Simulation summary

PET-OMat-S (machine-learned potential) predicts that rhombohedral F<sub>6</sub>MoPb (R-3) has a volume of 20.5 Å^3/atom.
BEEF-vdW predicts that hexagonal Cu<sub>2</sub>Ga<sub>2</sub>HfZr (P-6m2) has a N(E) within ~0.4 eV of E<sub>F</sub> of 0.685 states/eV per atom.